First-principles data

Calculations on the SrAg$_{2}$GeS$_{4}$(0 1 1) surface (I222) with r2SCAN yield a surface formation energy of 0.45 J m⁻².
Calculations on the Cu3Au-type Zr$_{3}$In(1 1 0) surface with r2SCAN+rVV10 yield a surface formation energy of 2.09 J m⁻².
Calculations on the ZnSnGeAsP(0 1 $\bar{2}$) surface (P1) with r2SCAN (remark: may be polar) yield a surface formation energy of 0.58 J m⁻².
Calculations on the Bi$_{2}$Te$_{2}$S(1 0 0) surface (Pnma) with r2SCAN+rVV10 yield a surface formation energy of 0.25 J m⁻².
With r2SCAN, we obtain for the LiSc$_{4}$Ge$_{4}$(1 2 0) surface (Pnma) a surface formation energy of 1.24 J m⁻².
Calculations on the stillwellite-type barium borophosphate(21$\bar{3}$0) surface with r2SCAN yield a surface formation energy of 0.66 J m⁻².
Calculations on the (111) surface of Pb(BF4)Cl (Pmn21) with r2SCAN+rVV10 (remark: may be polar) yield a surface formation energy of 0.82 J m⁻².
With r2SCAN, we obtain for the (210) surface of CaGeO3 perovskite (Pnma) a surface formation energy of 1.28 J m⁻².